DFT results

crystal & method & remark & enthalpy of formation (from solid Ni and I₂ gas) [eV per atom] \\
\hline
CdCl2-type NiI$_2$ & r²SCAN+rVV10//rev-vdW-DF2 & not checked against measurements; open d shells are described poorly without a U & -0.62 \\